ZnBeTe2 in #160 | DFT-r2SCAN | total magnetic moment per atom 0.00 μB per atom
CuMgV2O7 in P2/c | r2SCAN+U | total magnetic moment per atom 0.00 μB per atom
alpha-TiNBr | rev-vdW-DF2 | total magnetic moment per atom 0.00 μB per atom
Hf3TiO8 in P-43m | DFT-PBEsol | total magnetic moment per atom 0.00 μB per atom
HgSe in #63 | r2SCAN+D4 | total magnetic moment per atom 0.00 μB per atom
ZrTi4N4 in I4/m | DFT-r2SCAN | total magnetic moment per atom 0.00 μB per atom
Pb12Bi2Se15 in #166 | r2SCAN+rVV10 | total magnetic moment per atom 0.00 μB per atom
Zn4SiO6 in I-4 | DFT-HSE06 | total magnetic moment per atom 0.00 μB per atom